When the activated complex in the gas-phase protolytic reaction between In(CH3O)2(CH3) and CH3OH that yields In(CH3O)3 and CH4 (singlet path) is calculated with ωB97X-D3(BJ), the breaking indium–carbon bond distance is 2.37 angstrom, the In-C Mayer bond order (breaking bond) is 0.57, the breaking hydrogen–oxygen bond distance is 1.27 angstrom, the H-O Mayer bond order (breaking bond) is 0.39, the distance between the In and O atoms of the bond being made is 2.13 angstrom and the forming-bond In-O Mayer BO is 0.51.

When the aqueous conversion of [Ru(H2PO4)2(OH)(H2O)3] (octahedral, doublet, ligand bound by 2 phosphoryl O, protonated at phosphoryl O ×4) to [Ru(HPO4)(H2PO4)(H2O)3] (octahedral, doublet, ligand bound by 3 phosphoryl O, protonated at phosphoryl O ×3) (balanced by liquid water; ligand, in any protonation state: phosphate) is calculated with LC-ωPBE-D3(BJ)/SMD//B3LYP-D4 with no outer waters (remark: not checked against measurements), the ΔG° at 25 °C is 13.7 kJ mol⁻¹.

When a dangling bond of Ge3≡Ge• type near the Ge(001)/HfO2 interface (0.7 Å into the Ge from interface 2, the lower (001) face of Ge against HfO2, total charge 0, reaction: among the atoms of Ge• + HCl, a step that breaks Ge-Ge, Hf-O and O-H and forms Ge-H and Hf-Cl) is calculated with r2SCAN meta-GGA (remark: one path at one site in one model; the start was held apart, and is no minimum; the end is hardly a minimum; the products have a lower arrangement; not checked against measurements), the energy of the final state relative to the initial state is 1.90 eV.

We ran RPBE//rev-vdW-DF2 on the elementary step CH3C(O)CHC(CH2)O* → CH3C(O)CHCCH2* + O* on the Si-precovered (15.8 per nm²) Si-terminated PtSi(011) surface, axes b < a < c (1.58 nm² cell) (remark: not checked against measurements; the surface itself rearranges; the layer rearranges into a higher form than its reference, and a lower one may exist; the search may have missed a lower arrangement of the layer) and found that its energy of reaction with all species adsorbed separately is -0.43 eV.

We ran optB88-vdW//rev-vdW-DF2 on the reaction Al(iPr-amd)(C2H5)* → Al(iPr-amd)* + C2H5* on Al-terminated Ni2Al3(10-11) (iPr-amd: N,N'-diisopropylacetamidinate) (remark: the same calculation in rev-vdW-DF2 missed its lab check; the barrier may be far too high, as the top wasn't joined to the reactant; no saddle, as the path falls straight to the products) and found that its maximum energy along the proposed reaction path, relative to the adsorbed reactant is 1.02 eV.

When CH3CH2OH(ad) → CH3CH2O(ad) + H(ad) on Cp/Rh(111) (Cp precoverage 1.9 × 10¹⁴ cm⁻²) (1.57 nm² cell) is calculated with rev-vdW-DF2 (remark: this method missed its lab check on clean surfaces' barriers; it binds differently on the clean surface; the clean surface's cell may differ in width), the ΔE_a,app (covered − clean), with gas-phase reference states is -0.04 eV.

We ran rev-vdW-DF2 on RuO4 adsorbed on Ru(0001) precovered with 5.9 CH3 per nm² (1.02 nm² cell) (remark: an adsorbed state may be short-lived; it may split as it lands) and found that its shortest bond from adsorbate Ru to surface Ru is 2.48 angstrom, its shortest O–Ru bond length between adsorbate and surface is 1.96 angstrom and its longest Ru–O bond in the adsorbed species is 2.14 angstrom.

When a Nb atom occupying a Si lattice site in 4H-silicon carbide (P63mc) (4H polytype, quasi-cubic (k) Si site, charge -1, 2 unpaired electrons) is calculated with r2SCAN meta-GGA (remark: rough, as its electronic state depends on the k-points), the Nb self-force constant along the softest principal axis is 12.5 eV/Å², the Nb self-force constant in the principal direction of intermediate stiffness is 26.6 eV/Å² and the Nb self-force constant along the stiffest principal axis is 26.6 eV/Å².